Computed values

When monoclinic AgCuZrTe₃(1 0 0) surface (C2/m) (top layer Cu, then Te) is calculated with r2SCAN+rVV10, the surface energy is 0.37 J/m².
When tetragonal Pd₂Si(0 0 1) surface (P4/nmm) (top layer Pd, then Si) is calculated with r2SCAN, the surface energy is 1.51 J/m².
When rhombohedral YNiAl₄Ge₂(0001) surface (R3̄m) (top layer half a layer of Y, then Ge) is calculated with r2SCAN, the surface energy is 1.59 J/m².
We ran r2SCAN+rVV10 on monoclinic Ba₃Al₂Se₆(1 1 1̄) surface (C2/c) (top layer Se, then Ba) and found that its surface energy is 0.44 J/m².
We ran r2SCAN on tetragonal TlCu₄S₃(1 0 2) surface (P4/mmm) (top layer Cu, then Cu and S) and found that its surface energy is 0.26 J/m².
When monoclinic Cd₂Si₂AsP₃(0 0 1) surface (C2) (top layer half a layer of As, then Cd) is calculated with r2SCAN, the surface energy is 0.85 J/m².
When the (01-1) surface of alpha-Y2Si2O7 (P-1) (ending in O over YO) is calculated with r2SCAN, the surface energy is 1.22 J/m².
We ran r2SCAN on the (100) surface of SnNb2O6 (C2/c) (ending in half a plane of Sn over O) and found that its surface energy is 0.43 J/m².
We ran r2SCAN+rVV10 on trigonal Sn₃As₂Se₆(101̄1) surface (P3̄) (top layer Se, then SnAs) and found that its surface energy is 0.24 J/m².
We ran r2SCAN on monoclinic Ti₂NbC₂(1 0 1) surface (C2/c) (top layer Ti₂NbC₂, then Ti₂NbC₂) and found that its surface energy is 3.33 J/m².
We ran r2SCAN on the (100) surface of ScCu4Sn (F-43m) (ending in half a plane of Sc over 2 Cu) and found that its surface energy is 1.27 J/m².
We ran r2SCAN on cubic Cu₂ZrIn(1 1 1) surface (Fm3̄m) (top layer half a layer of In, then Cu) and found that its surface energy is 1.69 J/m².